DFT results

We ran r2SCAN+U on NiSb2O4 (P42/mbc) and found that its modulus of elasticity in shear is 22 GPa and its elastic modulus (E) is 59 GPa.
We ran r2SCAN on calcium palladium oxide (Ca3Pd2O6) (C2/c) and found that its modulus of elasticity in shear is 50 GPa and its elastic modulus (E) is 132 GPa.
We ran r2SCAN on Ba2Ta5Nb9WO32 (P1) and found that its modulus of elasticity in shear is 72 GPa and its elastic modulus (E) is 185 GPa.
We ran r2SCAN+rVV10 on cesium indium telluride (CsInTe2) (C2/c) and found that its modulus of elasticity in shear is 6 GPa and its elastic modulus (E) is 16 GPa.
When TiBi intermetallic (P4/nmm) is calculated with r2SCAN+D4, the modulus of elasticity in shear is 9 GPa and the elastic modulus (E) is 26 GPa.
We ran r2SCAN on thallium bismuth indium sulfide (Tl2BiInS4) (C2/m) and found that its modulus of elasticity in shear is 23 GPa and its elastic modulus (E) is 59 GPa.
We ran r2SCAN+U on magnesium nickel oxide (Mg7NiO8) (R-3m) and found that its modulus of elasticity in shear is 132 GPa and its elastic modulus (E) is 315 GPa.
We ran r2SCAN on yttrium bismuth oxide (Y5Bi3O12) (I2_13) and found that its modulus of elasticity in shear is 45 GPa and its elastic modulus (E) is 120 GPa.
We ran r2SCAN+rVV10 on Hf2OS3 (P21/m) and found that its modulus of elasticity in shear is 31 GPa and its elastic modulus (E) is 80 GPa.
We ran r2SCAN+rVV10 on indium aluminum arsenide (InAl3As4) (I-42m) and found that its modulus of elasticity in shear is 40 GPa and its elastic modulus (E) is 101 GPa.
We ran r2SCAN on lithium gallium tin antimonide (LiGa2SnSb) (P-4m2) and found that its modulus of elasticity in shear is 34 GPa and its elastic modulus (E) is 84 GPa.
We ran r2SCAN+U on beryllium manganese oxide (BeMnO2) (I-42d) and found that its modulus of elasticity in shear is 71 GPa and its elastic modulus (E) is 187 GPa.
When GaAl4Sb4As (I-4) is calculated with r2SCAN, the modulus of elasticity in shear is 35 GPa and the elastic modulus (E) is 88 GPa.
When cobalt nickel boride (Co3NiB2) (Pma2) is calculated with r2SCAN, the modulus of elasticity in shear is 128 GPa and the elastic modulus (E) is 332 GPa.
We ran r2SCAN+rVV10 on Zn4In2As3I5 (Cmm2) and found that its modulus of elasticity in shear is 14 GPa and its elastic modulus (E) is 35 GPa.
We ran r2SCAN on tantalum molybdenum sulfide (TaMo2S6) (P6_3/mcm) and found that its modulus of elasticity in shear is 27 GPa and its elastic modulus (E) is 67 GPa.